Simulation summary

BaH6Ni2 (P6/mmm)
functional: r2SCAN meta-GGA
magnetic moment per atom: 0.00 μB/atom

Nb3GeC (Cmcm), wavelength: 633, thickness: 10
functional: PBEsol, for the best-conducting or the mean polarisation
lowest plasmon energy for the most conductive or the average polarisation: 20.05 eV

Cd2O3Rb2 (P21/c)
functional: r2SCAN meta-GGA
magnetic moment per atom: 0.00 μB/atom

BaSb3 (C2/m)
functional: r²SCAN+rVV10
density: 6.00 g/cm^3
formation energy with respect to competing phases: -18 meV per atom
cohesive energy per atom: 3.35 eV atom⁻¹
electronic density of states at the Fermi level N(E_F): 0.12 per eV per atom